* amorphous InGaZnO4 (cooled at 270 K/ps), O atom (bonded to 2 In and 1 Zn; 3.64 Å from the defect) at interstitial H (charge -1; as a hydroxyl; nearest metals Ga at 2.4 Å, In at 2.6 Å, In at 2.6 Å, Zn at 3.0 Å and Ga at 3.2 Å): r2SCAN (remark: such values missed their lab check; a learned potential made the glass; it may ionize in a larger cell; metals trap two of the electrons, and in HSE06 such forms are almost never as stable as charge +1; includes a lasting rearrangement of the glass) ¹⁷O quadrupole coupling constant (C_Q) 4.70 MHz, EFG asymmetry parameter η 0.40